Task: estimate the OFR2 result for Ca2Zn3 (P4/mbm) (remark: doubtful).
Answer: density of states within about 0.2 eV of the Fermi level 0.638 states/eV per atom

Q: What does DFT (PBEsol) give for the Y3IrAg2(10-10) surface (P-3m1) (slab thickness = 4.3 Å)?
A: The density of states within about 0.2 eV of the Fermi level is 0.867 states/eV per atom.

Task: estimate the DFT (LDA) result for an atomically thin sheet of ordered Zr0.5Ti0.5Te2 (C2/m) (number of layers: 2).
Answer: density of states within about 0.2 eV of the Fermi level 0.351 states/eV per atom

Q: What does DFT (PBEsol) give for the Sr2Au2Al(1 0 0) surface (Fdd2) (slab thickness = 5.4 Å)?
A: The density of states within about 0.2 eV of the Fermi level is 0.792 states/eV per atom.

Task: estimate the r²SCAN+D3(BJ) result for an atomically thin sheet of SbVS4 (P2/m) (number of layers: 2) (remark: doubtful).
Answer: density of states within about 0.2 eV of the Fermi level 0.329 states/eV per atom

Q: What does hybrid DFT (HSE06) give for the (110) surface of Sc5ZrIn4 (P4/mmm) (4.6 Å film)?
A: The density of states within about 0.2 eV of the Fermi level is 0.689 states/eV per atom.

Q: What does DFT (PBEsol) give for Hf2NbC3 (I4/mmm)?
A: The density of states within about 0.2 eV of the Fermi level is 0.240 states/eV per atom, the shear modulus (Hill average) is 210.4 GPa, the Young's modulus (Hill average) is 503.8 GPa, the elastic constant C11 is 544.2 GPa, the elastic constant C12 is 173.8 GPa and the elastic constant C13 is 109.4 GPa.

Q: What does hybrid DFT (HSE06) give for the Mg3Sc4Ru(1 1 0) surface (P4/mmm) (slab thickness = 6.8 Å)?
A: The density of states within about 0.2 eV of the Fermi level is 0.733 states/eV per atom.

Task: estimate the MVS result for a film with its surfaces parallel to the (100) planes of Au3Sn4 (thickness: approx. 8 Å, indexing: ordered cell, substitution: Bi for outermost Sn).
Answer: density of states within about 0.2 eV of the Fermi level 0.461 states/eV per atom

Q: What does DFT (r2SCAN) give for the TaW3Mo4(0 1 0) surface (Immm) (slab thickness = 11.2 Å)?
A: The density of states within about 0.2 eV of the Fermi level is 0.608 states/eV per atom.

Task: estimate the r²SCAN+rVV10 result for NbVMo3 (Cmcm).
Answer: density of states within about 0.2 eV of the Fermi level 0.530 states/eV per atom

Q: What does vdW-DF2 give for the ordered Hf0.5Ti0.5Ge2(0 1 0) surface (Amm2) (slab thickness = 5.6 Å)?
A: The density of states within about 0.2 eV of the Fermi level is 0.746 states/eV per atom.

Q: What does DFT (LDA) give for the La2CoSi(11-20) surface (R3m) (slab thickness = 4.0 Å)?
A: The density of states within about 0.2 eV of the Fermi level is 0.946 states/eV per atom.

Task: estimate the DFT (LDA) result for Ba2Ca3Ag2 (C2/m).
Answer: density of states within about 0.2 eV of the Fermi level 0.916 states/eV per atom

Q: What does DFT (PBEsol) give for the (010) surface of Ca2Pt2Cd (Immm) (8.7 Å film)?
A: The density of states within about 0.2 eV of the Fermi level is 0.400 states/eV per atom.

Task: estimate the r²SCAN+D3(BJ) result for the (1 0 0) face of indium monobismuthide (InBi) (P4/nmm) (slab thickness = 7.3 Å) (remark: doubtful).
Answer: density of states within about 0.2 eV of the Fermi level 0.491 states/eV per atom

Task: estimate the vdW-DF-cx result for Al3BN2P2 (P3m1).
Answer: density of states within about 0.2 eV of the Fermi level 0.051 states/eV per atom

Task: estimate the DFT (PBEsol) result for the Ti2NbZn3(1 1 0) surface (P4/mmm) (slab thickness = 7.9 Å).
Answer: density of states within about 0.2 eV of the Fermi level 1.114 states/eV per atom

Task: estimate the DFT (PBEsol) result for the CoAg3Cu2(1 0 0) surface (C2/m) (slab thickness = 4.1 Å).
Answer: density of states within about 0.2 eV of the Fermi level 0.844 states/eV per atom, spin polarisation near the Fermi level -60.84 % and largest spin moment on one atom 1.720 μB

Q: What does DFT (LDA) give for the AuAg5Zn6(0 1 0) surface (Cmmm) (slab thickness = 19.7 Å)?
A: The density of states within about 0.2 eV of the Fermi level is 0.263 states/eV per atom.

Task: estimate the optB88-vdW result for the (100) surface of Sc3SnO (P4/mbm) (6.2 Å film).
Answer: density of states within about 0.2 eV of the Fermi level 0.983 states/eV per atom

Task: estimate the HSEsol result for the (10-10) face of dizirconium silicide (Zr2Si) (P-62m) (slab thickness = 19.0 Å).
Answer: density of states within about 0.2 eV of the Fermi level 0.541 states/eV per atom

Q: What does DFT (PBEsol) give for Mg3Y3Au2Ga (P-62m) (remark: doubtful)?
A: The density of states within about 0.2 eV of the Fermi level is 0.623 states/eV per atom.

Task: estimate the r²SCAN+SOC result for the Ni3Sn-type Ni3In(0001) surface (slab thickness = 4.2 Å).
Answer: density of states within about 0.2 eV of the Fermi level 0.834 states/eV per atom, largest spin moment on one atom 0.531 μB and largest orbital moment on one atom, in size 0.030 μB